First-principles data

We ran HISS on a neutral Si-on-Pt antisite defect (7-fold site) in Zr2Pt3Si4 (P21/c, monoclinic) (36-atom cell) and found that its density of states within about 0.4 eV of the Fermi level is 0.242 states/eV per atom.
We ran r²SCAN on a neutral missing Sn atom (site 2 of 4) in MgLa2Sn9 (P4/mmm, tetragonal) (24-atom cell) and found that its density of states within about 0.4 eV of the Fermi level is 0.506 states/eV per atom.